the gas-phase dissociative electron attachment e⁻ + GeCl4 → GeCl3 + Cl⁻ | PBE0-D3(BJ)//ωB97X-D3(BJ) (remark: not checked against measurements) | thermochemical threshold E_th(0 K) 0.19 eV
electron-induced cleavage of a free SiCl(OH)2 molecule into neutral SiCl(OH), the OH⁺ fragment ion and 2 outgoing electrons | ωB97M-V//ωB97X-D3(BJ) (remark: not checked against measurements) | thermochemical threshold E_th(0 K) 16.23 eV
the gas-phase dissociative ionization e⁻ + GaHI2 → GaI2⁺ + H + 2 e⁻ | B2GP-PLYP-D3(BJ)//ωB97X-D3(BJ) (remark: not checked against measurements) | thermochemical threshold E_th(0 K) 10.26 eV
electron-impact fragmentation of BCl2(AsH3) gas into the anion BCl2⁻ and the cation AsH3⁺ | PBE0-D3(BJ)//ωB97X-D3(BJ) (remark: not checked against measurements) | thermochemical threshold E_th(0 K) 9.09 eV
the gas-phase ion-pair formation e⁻ + Mo(iPrCp)2H → Mo(iPrCp)H⁺ + iPrCp⁻ + e⁻ | B2GP-PLYP-D3(BJ)//ωB97X-D3(BJ) (remark: not checked against measurements; a ground state's spin is unsure) | thermochemical threshold E_th(0 K) 9.64 eV
gas-phase dissociative electron attachment e⁻ + Ge(allyl)Me3 → GeMe3 + allyl⁻ | ωB97M-V//ωB97X-D3(BJ) (remark: not checked against measurements) | thermochemical threshold E_th(0 K) 2.30 eV
the gas-phase dissociative electron attachment e⁻ + Pd(allyl)(OH) → Pd(OH) + allyl⁻ | PBE0-D3(BJ)//ωB97X-D3(BJ) (remark: not checked against measurements) | thermochemical threshold E_th(0 K) 2.28 eV
dissociative (e,2e) reaction of gas-phase Ru(OAc)3 leading to neutral Ru(OAc)2 and structurally rearranged OAc⁺ | B2GP-PLYP-D3(BJ)//ωB97X-D3(BJ) (remark: not checked against measurements) | thermochemical threshold E_th(0 K) 10.90 eV
the gas-phase dissociative electron attachment e⁻ + SnMe(CF3) → Sn(CF3) + CH3⁻ | PBE0-D3(BJ)//ωB97X-D3(BJ) (remark: not checked against measurements) | thermochemical threshold E_th(0 K) 2.44 eV
gas-phase dissociative ionization e⁻ + MeOCH2CH2OMe → CH3OCH2CH2O⁺ (as loosely held pieces) + CH3 + 2 e⁻, parent molecule: 1,2-dimethoxyethane | PBE0-D3(BJ)//ωB97X-D3(BJ) | thermochemical threshold E_th(0 K) 9.43 eV
gas-phase dissociative ionization e⁻ + Hf(NH2)(NMe2)3 → Hf(NMe2)3⁺ + NH2 + 2 e⁻ | ωB97M-V//ωB97X-D3(BJ) (remark: not checked against measurements) | thermochemical threshold E_th(0 K) 9.92 eV
the gas-phase dissociative ionization e⁻ + PtO(OH)2 → PtO(OH)⁺ + OH + 2 e⁻ | r2SCAN-D4//ωB97X-D3(BJ) (remark: not checked against measurements) | thermochemical threshold E_th(0 K) 12.04 eV